First-principles data

Crystal; System; Functional; Remark; ⁶⁷Zn quadrupolar coupling constant C_Q [MHz]; Electric-field-gradient (EFG) asymmetry η
amorphous InGaZnO₄ quenched at 3 K/ps; "Zn atom (with a share of the trapped electrons; neighbours O at 1.97, 1.98 and 1.99 Å; nearest metal In at 2.58 Å; 1.99 Å from the defect) at an O vacancy (charge 0; the missing O was bonded to 1 In, 1 Ga and 1 Zn; nearest metals In at 1.7 Å, Zn at 2.0 Å, Ga at 2.1 Å, Zn at 2.8 Å and Ga at 3.1 Å)"; r²SCAN; "such values missed their lab check; a learned potential made the glass; it may ionize in a larger cell"; 11.6; 0.35